Simulation summary

Na2VSiO4(CO3) (P21/m) by r2SCAN+U → E<sub>f</sub> -2.34 eV atom⁻¹
monoclinic Ca<sub>4</sub>GaSn (C2/c, monoclinic) by r2SCAN meta-GGA → E<sub>f</sub> -0.53 eV atom⁻¹
trigonal MnSnWO<sub>6</sub> (P-31c, trigonal) by r2SCAN+U → E<sub>f</sub> -2.00 eV atom⁻¹
Au(O2)F4 (P-1) by r2SCAN+rVV10 → E<sub>f</sub> -0.79 eV atom⁻¹
monoclinic C<sub>16</sub>H<sub>18</sub>O<sub>2</sub> (C2/c, monoclinic) by r2SCAN+rVV10 → E<sub>f</sub> -0.14 eV atom⁻¹
KRhO2 (P63/mmc) by r2SCAN meta-GGA → E<sub>f</sub> -1.28 eV atom⁻¹
BaCu6Te6S (P2) by r2SCAN meta-GGA → E<sub>f</sub> -0.40 eV atom⁻¹
tetragonal Mg<sub>5</sub>CuZn<sub>4</sub> (P4/mmm, tetragonal) by r2SCAN meta-GGA → E<sub>f</sub> -0.07 eV atom⁻¹